When a 2-atom iridium nucleus on the clean TiN(100) surface (no reaction with the surface) is calculated with DFT (PBEsol) (remark: the same calculation in r2SCAN+rVV10 missed its lab check), the energy of the heaped or upright form less the flat-lying form is 1.56 eV.